When a bismuth-on-tin substitution (site 2 of 2) in Sn3Te4 in R-3m, rhombohedral (site fraction 1/12) is calculated with optB86b-vdW (remark: doubtful: it includes the strain energy of another functional's geometry), the substitution energy is 0.10 eV.

When a nickel-on-iron substitution in Y2Mn3FeSi4 in P-4m2, tetragonal (site fraction 1/4) is calculated with PBEsol, the substitution energy is -0.28 eV.

When I substituting for Te in Zr6RuTe2 in P31m (1 in 6) is calculated with r²SCAN, the substitution energy is 1.67 eV.

We ran r²SCAN on Hf substituting for Sc (14-fold site) in Sc3GeN in Cmcm (1 in 18) and found that its substitution energy is 0.08 eV.

We ran vdW-DF2 on a tantalum-on-tungsten substitution in W4MoO12 in I4/mmm, tetragonal (site fraction 1/8) (remark: doubtful: it includes the strain energy of another functional's geometry) and found that its substitution energy is -2.71 eV.

We ran BEEF-vdW on a nickel-on-silicon substitution (site 2 of 3) in beta′-Mg9Si5 (site fraction 1/10) and found that its substitution energy is 0.36 eV.

When a barium-on-rubidium substitution in RbKAuSb in P2_1/m, monoclinic (site fraction 1/8) is calculated with HSE06 (remark: doubtful: it includes the strain energy of another functional's geometry), the substitution energy is 0.08 eV.

We ran LDA on Bi substituting for S (next to 3 Cr and 1 Ni) in Cr4NiGaS8 in I-4m2 (1 in 16) (remark: doubtful: it includes the strain energy of another functional's geometry) and found that its substitution energy is 2.93 eV.

We ran optB86b-vdW on a palladium-on-ruthenium substitution in CsCl-type RuAl (site fraction 1/16) (remark: doubtful: it includes the strain energy of another functional's geometry) and found that its substitution energy is -1.00 eV.

We ran AM05 on a strontium-on-lanthanum substitution (7-fold site) in X1-La2SiO5 (site fraction 1/8) (remark: doubtful: it includes the strain energy of another functional's geometry) and found that its substitution energy is 3.87 eV.

When P substituting for Te in Y2Se2Te in Immm (1 in 7) is calculated with HSE06, the substitution energy is 1.89 eV.

We ran r²SCAN on Tl substituting for Cd in Cu2CdSiS2Se2 in C2 (1 in 4) and found that its substitution energy is 1.34 eV.